Calculated properties

compound	symmetry	functional	calculated bandgap energy [eV]
Zr5AuBa24O36	P1	r²SCAN0	3.02
ScLuBa2H2O4	I4/mmm	DFT-r2SCAN	2.88